Computed values

Q: What does SevenNet-0 (machine-learned potential) give for Y₃PtZn₂ [P3̄m1]?
A: The heat of formation is -0.68 eV atom⁻¹.

Task: estimate the LDA result for HfV₅Cr₂ [I4/mmm].
Answer: heat of formation 0.14 eV atom⁻¹

Q: What does HSE06 give for BaSrYSbO₆ [I4̄]?
A: The heat of formation is -2.80 eV atom⁻¹.

Task: estimate the r2SCAN result for La₂CuSn₆ [Amm2].
Answer: heat of formation -0.53 eV atom⁻¹

Task: estimate the r2SCAN result for CaPtAl₄Ge₂ [R3̄m].
Answer: heat of formation -0.68 eV atom⁻¹

Q: What does PBEsol give for MgLa3O [Pmmm]?
A: The heat of formation is -1.15 eV atom⁻¹.

Task: estimate the r2SCAN+rVV10 result for Pd₁₂AuSn₃ [P4/mmm] (remark: doubtful: it includes the strain energy of another functional's geometry).
Answer: heat of formation -0.40 eV atom⁻¹

Q: What does PET-OMat-S (machine-learned potential) give for BaCuN [C2/c]?
A: The heat of formation is -0.39 eV atom⁻¹.

Task: estimate the PBEsol result for Ti₄CoHg₃ [P4/mmm] (remark: doubtful: it relaxed to a cell whose proportions differ from the given one's by over 8%).
Answer: heat of formation -0.18 eV atom⁻¹

Task: estimate the WC result for K4Na2PBi [P-6m2].
Answer: heat of formation -0.40 eV atom⁻¹

Q: What does HSE06 give for InAl₄AsPSb₃ [P1] (P1 ordered phase, 60% dissimilar pairs)?
A: The heat of formation is -0.37 eV atom⁻¹.

Q: What does PET-OMAD-S (machine-learned potential) give for Ta₄GaB [P4/mcc]?
A: The heat of formation is -0.46 eV atom⁻¹.

Task: estimate the PBEsol result for Ag2B2S2TeSe [C2].
Answer: heat of formation -0.11 eV atom⁻¹

Task: estimate the PBEsol result for VCo₃B₂ [P6/mmm].
Answer: heat of formation -0.29 eV atom⁻¹

Task: estimate the PBEsol result for Sr₄Bi₂Se [I4/mmm].
Answer: heat of formation -1.12 eV atom⁻¹

Q: What does r2SCAN give for MnSi₆ [Cmcm]?
A: The heat of formation is 0.43 eV atom⁻¹.

Task: estimate the PBEsol result for Lu₄Co₂Sn₅ [C2/m].
Answer: heat of formation -0.56 eV atom⁻¹

Q: What does MACE-MPA-0 (machine-learned potential) give for MgZn₃Cd₆S₂Te₈ [P1]?
A: The heat of formation is -0.56 eV atom⁻¹.

Task: estimate the r2SCAN+rVV10 result for HfWSe₄ [P2/m].
Answer: heat of formation -0.86 eV atom⁻¹

Task: estimate the LDA result for Cs₂LiLuI₆ [Fm3̄m] (remark: doubtful: it includes the strain energy of another functional's geometry).
Answer: heat of formation -1.73 eV atom⁻¹

Task: estimate the HSE06 result for RhPdBi [P4/nmm].
Answer: heat of formation -0.38 eV atom⁻¹

Q: What does r2SCAN give for SrPtSn₂Ge [I4mm]?
A: The heat of formation is -0.66 eV atom⁻¹.

Q: What does SevenNet-0 (machine-learned potential) give for NaCrHfTe₄ [Cm]?
A: The heat of formation is -0.68 eV atom⁻¹.

Task: estimate the r2SCAN result for TiAu₂Ag₆ [C2/m].
Answer: heat of formation -0.06 eV atom⁻¹